crystal & symmetry & case & functional & remark & formation energy E_f [eV] \\
\hline
Cu2F2H3KO8P2 & C2/m, monoclinic & neutral H vacancy (V_H) (1-fold site), 36-atom cell, from the pure elements & DFT (PBEsol) & - & 1.69 \\
ordered PtSSe0.5Te0.5 & P2/m, monoclinic & neutral Pt vacancy (V_Pt) (next to 4 S and 2 Se), 24-atom cell, from the pure elements & HSE06 hybrid DFT & doubtful: it includes the strain energy of another functional's geometry & 4.00 \\
Ca2CoNi3P4 & P-4m2, tetragonal & neutral Co vacancy (V_Co), 40-atom cell, from the pure elements & HSE06 hybrid DFT & doubtful: it includes the strain energy of another functional's geometry & 1.27 \\
Sc5Ir3 & P-1 & neutral H interstitial, 32-atom cell, Sc-rich & PET-OMAD-S (machine-learned potential) & - & -0.62 \\